| formula | space group | theory | result |
|---|---|---|---|
| Ti4SnPN2 | P-6m2, No. 187 | r2SCAN | partial DOS of Ti 3d states at E_F per eV and Ti atom 0.90; partial DOS of Sn 5s states at E_F per eV and Sn atom 0.040; partial DOS of Sn 5p states at E_F per eV and Sn atom 0.20; partial DOS of P 3p states at E_F per eV and P atom 0.098; partial DOS of N 2p states at E_F per eV and N atom 0.057 |
| Ba-Y-Ni-Ga compound BaY2Ni4Ga2 | C2/m, No. 12 | r2SCAN | partial DOS of Ba 5d states at E_F per eV and Ba atom 0.44; partial DOS of Y 4d states at E_F per eV and Y atom 0.72; partial DOS of Ni 3d states at E_F per eV and Ni atom 0.59; partial DOS of Ga 4s states at E_F per eV and Ga atom 0.027; partial DOS of Ga 4p states at E_F per eV and Ga atom 0.60 |
| ZrCoP (zirconium cobalt phosphide) | P21/m, No. 11 | r2SCAN | partial DOS of Zr 4d states at E_F per eV and Zr atom 0.39; partial DOS of Co 3d states at E_F per eV and Co atom 0.53; partial DOS of P 3p states at E_F per eV and P atom 0.075 |
| Ca3Ni2P3 (calcium nickel phosphide) | Cmcm, No. 63 | r2SCAN | partial DOS of Ca 3d states at E_F per eV and Ca atom 0.14; partial DOS of Ni 3d states at E_F per eV and Ni atom 0.52; partial DOS of P 3p states at E_F per eV and P atom 0.25 |
| BaSrPd10 | Pmmm | r2SCAN | partial DOS of Ba 5d states at E_F per eV and Ba atom 0.21; partial DOS of Sr 4d states at E_F per eV and Sr atom 0.20; partial DOS of Pd 4d states at E_F per eV and Pd atom 0.90 |
| Ca-Mg-Zr compound CaMg14Zr | P4/mmm, No. 123 | r2SCAN | partial DOS of Ca 3d states at E_F per eV and Ca atom 0.84; partial DOS of Zr 4d states at E_F per eV and Zr atom 2.24 |
| Ca-Mg-Au-Al compound CaMg2Au2Al2 | R-3m, No. 166 | r2SCAN | partial DOS of Ca 3d states at E_F per eV and Ca atom 0.42; partial DOS of Au 5d states at E_F per eV and Au atom 0.064; partial DOS of Al 3p states at E_F per eV and Al atom 0.57 |
| Sc3PSe2 | Immm, No. 71 | r2SCAN | partial DOS of Sc 3d states at E_F per eV and Sc atom 0.75; partial DOS of P 3p states at E_F per eV and P atom 0.047; partial DOS of Se 4p states at E_F per eV and Se atom 0.058 |